Calculated properties

Within rVV10, As substituting for Te (site 3 of 3) in Mo4S2Se3Te3 in P1 (1 in 6) (remark: doubtful: it relaxed to a cell whose proportions differ from the given one's by over 8%) is found to have a calculated maximum bandgap in the neighbourhood of the Fermi energy of 0.525 eV and a calculated gap between the highest occupied and lowest unoccupied levels of 0.000 eV.
Zr substituting for Sr in tetragonal SrHfO3 in I4/mcm (1 in 8) was studied in DFT-LDA (remark: doubtful: it includes the strain energy of another functional's geometry), where its substitution energy equals 4.9 eV.
Within DFT-LDA, the (100) surface of LaNiGeN in P4/nmm (3.8 Å film) (remark: doubtful: it includes the strain energy of another functional's geometry) is found to have a surface energy σ of 1.3 J m-2.
The Ir_{Hg} defect in stannite HgCu2SiTe4 (1 in 5) was studied in DFT (r2SCAN), where its cell length a equals 6.131 Å, its lattice parameter c equals 11.71 Å, its average of the 4 shortest interatomic distances from the doping site equals 2.569 Å and its relative change in mean atomic volume equals -1.704 %.
The neutral V_{Hf} defect in HfCoF6 in R-3 (32-atom cell, from the pure elements) was studied in DFT (PBEsol) (remark: doubtful), where its ΔEf equals 12.9 eV.
Within DFT-LDA, the neutral V_{Au} defect (14-fold site) in Au8Pd4Ca in C2/m (26-atom cell) is found to have an average DOS within approximately ±0.4 eV of the Fermi level of 0.425 states/eV per atom.
Within SG4, P substituting for Ge (site 3 of 6) in SnGe5 in P-4m2 (1 in 20) is found to have a substitution energy of 0.5 eV.
Within r²SCAN+D3(BJ), the Ta_{Zr} defect in IrTi3Zr2 in R-3m (1 in 8) is found to have an average DOS within approximately ±0.4 eV of the Fermi level of 1.035 states/eV per atom.
Within hybrid DFT (HSE06), the neutral V_{Ga} defect (site 3 of 6) in AlGa6Sb7 in P1 (28-atom cell, from the pure elements) (remark: doubtful: it includes the strain energy of another functional's geometry) is found to have a ΔEf of 3.0 eV.
Within DFT (r2SCAN), a (11-20) slab of Bi2SrO6 in P-31m (5.6 Å film) is found to have a mean nearest-neighbour (NN) spacing of 2.085 Å, a film thickness (nucleus to nucleus) of 4.768 Å and a separation of the closest pair of atoms of 1.955 Å.
A neutral Ba vacancy in Ba3Bi4O12 in Im-3 (38-atom cell) was studied in DFT (PBEsol), where its mean radial displacement of the defect's first coordination shell (positive outward) equals 0.212 Å and its maximum atomic displacement in the host lattice equals 0.348 Å.
Within GAM, Zr substituting for Mo in MoN in P3m1 (1 in 18) (remark: doubtful: it includes the strain energy of another functional's geometry) is found to have a substitution energy of -2.5 eV.
Within Stillinger-Weber (force field), Hg4CdS5 in I-4 is found to have an average volume per atom of 25 Å³ per atom.
Within DFT (r2SCAN), La2PTe in R-3m is found to have a cell length a of 4.377 Å and a lattice parameter c of 22.34 Å.
Within DFT (r2SCAN), the Br_{Te} defect (site 5 of 5) in Hg4MgTe5 in Cm (1 in 15) is found to have a cell length a of 15.39 Å, a cell length b of 4.686 Å, a lattice parameter c of 11.36 Å, an average of the 4 shortest interatomic distances from the doping site of 3.140 Å and a relative change in mean atomic volume of 1.376 %.
Within DFT (r2SCAN), Sn2Ir2ZrHf in Pmn2_1 is found to have an average distance from Zr to its 8 nearest neighbors of 2.950 Å.